{"compound": "cubic LiZrRhSi", "space_group": "F-43m, #216", "method": "BEEF-vdW", "bulk modulus K [GPa]": 145}
{"compound": "tetragonal BaAg2PtAu", "space_group": "I4mm, #107", "method": "rVV10", "near-Fermi-level density of states (DOS, window half-width ≈ 0.2 eV) [states/eV per atom]": 0.348}
{"compound": "monoclinic Cu3Au2Sn", "space_group": "C2/m, #12", "method": "DFT (PBEsol)", "near-Fermi-level density of states (DOS, window half-width ≈ 0.2 eV) [states/eV per atom]": 0.298}
{"compound": "cubic TaIr7", "space_group": "Fm-3m, #225", "method": "GFN1-xTB (tight binding)", "remark": "without LO-TO splitting", "maximum zone-center phonon frequency (no LO-TO splitting) [cm-1]": 152}
{"compound": "tetragonal SiSe2", "space_group": "I-42d, #122", "system": "+3.6% biaxial strain in the (001) plane, other dimensions held", "experimental value": "unstrained SiSe2 (phase not stated): band gap = 2.4 eV", "method": "OFR2", "theoretical energy band gap [eV]": 2.60}
{"compound": "monoclinic MgZn3Se2STe", "space_group": "Pm, #6", "method": "DFT (PBEsol)", "bulk modulus K [GPa]": 58}
{"compound": "hexagonal Sc2PBi", "space_group": "P6_3/mmc, #194", "system": "+1.5% biaxial strain in the (11-20) plane, other dimensions held", "method": "DFT-LDA", "remark": "doubtful: it relaxed to a cell whose proportions differ from the given one's by over 8%", "near-Fermi-level density of states (DOS, window half-width ≈ 0.2 eV) [states/eV per atom]": 0.696, "E(ε) − E(0) [meV/atom]": 5.811, "direction-averaged in-plane stress σip (positive for tension) [GPa]": 2.652}
{"compound": "orthorhombic Pb4GeTe5", "space_group": "Immm, #71", "method": "r2SCAN+rVV10", "remark": "doubtful: it includes the strain energy of another functional's geometry", "formation energy [eV per atom]": -0.38}
{"compound": "orthorhombic Ni2CuAgC8N8", "space_group": "Amm2, #38", "method": "r2SCAN+D3(BJ)", "formation energy [eV per atom]": 0.43}
{"compound": "tetragonal SrAl3Si", "space_group": "I4mm, #107", "method": "DFT (PBEsol)", "bulk modulus K [GPa]": 61}
{"compound": "rhombohedral Ag4CaAs2", "space_group": "R-3m, #166", "method": "r2SCAN meta-GGA", "minimum optical phonon frequency ω_min at the Γ point (imaginary modes negative) [cm-1]": 47.79}
{"compound": "Au3Cu", "space_group": "Cmmm", "experimental value": "Au3Cu (phase not stated): formation enthalpy = -16.1 kJ/mol (298 K)", "method": "MACE-MPA-0 (machine-learned potential)", "formation energy [eV per atom]": 0.01}